First-principles data

Formula  Space group  Case  Functional  Remark  Formation enthalpy [eV]
HfN3NbTi  I4mm  neutral nitrogen vacancy defect (Vac_N) (next to 4 Hf, 1 Nb and 1 Ti), relative to the pure elements, supercell of 30 atoms  MACE-MPA-0 (machine-learned potential)  -  2.81
ordered Sc0.75Ga0.25N  P4/mmm  neutral antisite gallium on the scandium sublattice (Ga_Sc) (site 2 of 2), relative to the pure elements, supercell of 32 atoms  DFT-r2SCAN  -  4.51
C3GeSi4  P-43m  neutral germanium vacancy defect (Vac_Ge), relative to the pure elements, supercell of 64 atoms  DFT-r2SCAN  doubtful  0.76
GeN4SiSn  Pm  neutral antisite silicon on the tin sublattice (Si_Sn) (site 1 of 2), relative to the pure elements, supercell of 28 atoms  PET-MAD-S 1.6+D3(BJ) (machine-learned potential)  -  -4.25
BaPbTi2O6  Imm2  neutral Ti vacancy, 30-atom cell, from the pure elements  r²SCAN+rVV10  -  13.68
molybdenite (molybdenum disulfide)  P63/mmc  neutral sulfur vacancy defect (Vac_S), +0.75% biaxial (0001) strain, 24-atom supercell, Mo-rich conditions  DFT (LDA)  -  1.98
Al8Ti3W  Amm2  neutral antisite aluminum on the titanium sublattice (Al_Ti) (site 3 of 3), relative to the pure elements, supercell of 36 atoms  PET-MAD-S 1.6 (machine-learned potential)  -  1.48
hcp Ir  P63/mmc  neutral B interstitial, 36-atom cell, from the pure elements  DFT-PBEsol  -  1.57